formula	symmetry	system	theory	valence band maximum below the vacuum level [eV]
NaPbIrH6 (sodium lead iridium hydride)	F-43m, #216	(110) surface plane, d_slab = 7.8 Å	r2SCAN meta-GGA	4.93
NaMgSb	P4/nmm	(001) surface, 7.6 Å film	DFT (PBEsol)	3.19
InSbSnS	R3m, #160	(11-20) surface plane, d_slab = 7.1 Å	DFT-LDA	4.71
La2OS2	Cmc21, #36	(010) surface plane, d_slab = 22.9 Å	r2SCAN meta-GGA	4.87
CdSn2O2Br2	C2/m	sheet, 2 layers	HSE06 hybrid DFT	6.31
YAgS2 (yttrium silver sulfide)	P-421m, #113	(001) surface plane, d_slab = 12.2 Å	HISS	6.20
Rb2HOCl	P21/m	(010) surface, 8.8 Å film	DFT (PBEsol)	4.79
Hf3PtSe8 (hafnium platinum selenide)	C2/m, #12	two-dimensional crystal, thickness of 2 layers	rVV10	5.48
CdMgSSe	P3m1, #156	(11-20) surface plane, d_slab = 8.3 Å	HSE06 hybrid DFT	6.84
As2SSe2	R-3m, #166	two-dimensional crystal, 1-layer-thick film	TM	5.22
SrSnS2	Pmn21	(100) surface, 10.4 Å film	WC	3.84
InAl2As3 (indium aluminum arsenide)	Cc, #9	(010) surface plane, d_slab = 6.2 Å	HSE03	5.52